DFT results

Task: estimate the r2SCAN on HSE06 geometries result for a magnesium dopant on an indium site (MgIn) in c-diindium trioxide (charge +1, spin 1, on the In site with 6 O at a mean 2.19 Å, about C1 symmetry, nucleus: In with 6 O at 2.13 to 2.20 Å, 2.2 Å from the atom with the most spin) (remark: a lower, rearranged state exists).
Answer: quadrupolar coupling constant C$_{Q}$ of ¹¹⁵In -89.3 MHz and N↑ − N↓ in the atom's Voronoi cell -0.009 electrons

Task: estimate the PBEsol on HSE06 geometries result for the indium vacancy (VIn) in indium gallium zinc oxide (space group P2/m, no. 10) (Ga and Zn ordered in rows, charge -1, spin 1, on the In site with 6 O at a mean 2.19 Å, about C2h symmetry, nucleus: In with 6 O at 2.12 to 2.28 Å, 3.98 Å from the atom with the most spin, mean of 2 alike) (remark: this charge is never the stable one).
Answer: quadrupolar coupling constant C$_{Q}$ of ¹¹⁵In -133 MHz and N↑ − N↓ in the atom's Voronoi cell -0.001 electrons